Computed values

Calculations on hexagonal CeCo3B2 (No. 191) with LAK yield a lattice constant a of 5.232 Å and a lattice constant c of 2.953 Å. In experiments on CeCo3B2 (P6/mmm), a = 5.057 Å (298 K).